Simulation summary

compound & case & method & remark & reactant adsorption energy before reaction (negative means binding) [eV] & net reaction energy including product desorption, relative to the separated reactants [eV] & final-state energy before desorption, relative to the separated reactants [eV] & desorption energy (E$_{des}$) of the gas-phase product [eV] \\
\hline
H-terminated Si(100)-(2×1), one H per dimer atom & etch step (*Si)2(*SiH)SiH + H2O(g) → (*Si)2(*SiH)Si(OH) + H2(g) (H2O replacing H), surface area of 1.18 nm² per cell & HSE06-D3(BJ)//r2SCAN+rVV10 & not checked against measurements & -0.22 & -0.46 & -0.56 & 0.09 \\